At the DFT-r2SCAN level, an O atom (bonded to 1 In, 1 Ga and 1 Zn; 3.99 Å from the defect) at an O vacancy (charge 0; the missing O was bonded to 2 Ga and 1 Zn; nearest metals In at 2.1 Å, Zn at 2.1 Å, Ga at 2.2 Å, Ga at 2.9 Å and In at 3.2 Å) in glassy InGaZnO4 (remark: such values missed their lab check; a learned potential made the glass) shows a quadrupole coupling C_Q of ¹⁷O of 4.72 MHz and a field-gradient asymmetry η of 0.80.